Calculated properties

Calculations on the reaction O-H* + Hf(MeCp)2Me(OMe) → O-Hf(MeCp)2(OMe)* + CH4 (Hf(MeCp)2Me(OMe) = methoxo(methyl)bis(methylcyclopentadienyl)hafnium) at a full inhibitor layer of butylphosphonic acid (bound by BuPO3H2 + OH* → PC4H10O3* + H2O; 3.4 per nm²), less one molecule per cell, on amorphous SiO2 with 4.1 OH per nm² (1.45 nm² cell) with r²SCAN+rVV10 (remark: not checked against measurements; a spectator ligand has slipped on or left its metal; one patch of a glass that a learned potential made; the slab has a lower form) yield an apparent activation energy relative to the separated reactants of 0.54 eV, an E<sub>a</sub> from the adsorbed state of 1.40 eV, an E<sub>TS</sub>(inhibited) − E<sub>TS</sub>(uninhibited), each at its best site of 1.28 eV, a reaction energy to the adsorbed products, relative to the separated reactants of -0.97 eV and an overall reaction energy, separated reactants to separated products of -1.09 eV.